First-principles data

PBEsol predicts that the band of the O-H stretch of weakly hydrogen-bonded OH bonded to Si (the lower in wavenumber of 2 such; 2 modes per cell) at the reacting site before the step O-H* + SiMe3(NC4H8) → O-SiMe2(NC4H8)* + CH4 on hydroxylated (101) face of α-cristobalite SiO₂ with 4.9 OH nm⁻² present as single silanols (1.6 nm² surface cell) has a mean bond distance of the stretching bonds of 0.985 Å.